Calculated properties

GGA-PBEsol gives tetragonal barium mercury fluoride (BaHgF4) (P4/mmm) a median optical transition energy E_med of 10.64 eV.

GGA-PBEsol gives monoclinic MgO5SiTi (Cc) a cell volume per atom of 11.1 Å³ per atom.